First-principles data

Within HISS, interstitial Au in monoclinic HfO2 [P21/c] (net spin 1 μB at charge 0 and 0 μB at charge -1) (remark: one charge is never the lowest (negative U); one vibration describes it poorly; such values missed their lab check) is found to have a mean number of phonons emitted (Huang–Rhys factor) on relaxing in charge state 0 from the charge -1 geometry of 69, an effective vibrational quantum ħΩ at charge 0 along the generalized coordinate Q between charge states 0 and -1 of 22 meV, a mean number of phonons emitted (Huang–Rhys factor) on relaxing in charge state -1 from the charge 0 geometry of 52, an effective vibrational quantum ħΩ at charge -1 along the generalized coordinate Q between charge states 0 and -1 of 21 meV and an emission FWHM at 0 K for electron capture in charge state 0 of 0.39 eV.
Within DFT-r2SCAN, Re replacing Si (ReSi) in quartz (silicon dioxide) [P3_221, No. 154] (M_tot = 4 μ_B at q = -1, M_tot = 3 μ_B at q = -2, metastable state at q = -1) (remark: a lower electronic state was found; one vibration describes it poorly; such values missed their lab check) is found to have a mean number of phonons emitted (Huang–Rhys factor) on relaxing in charge state -1 from the charge -2 geometry of 71, an effective vibrational quantum ħΩ at charge -1 along the generalized coordinate Q between charge states -1 and -2 of 36 meV, an effective vibrational quantum ħΩ at charge -2 along the generalized coordinate Q between charge states -1 and -2 of 41 meV and a spectral width of the emission at T = 0 K (h⁺ capture, initial q = -2) of 0.51 eV.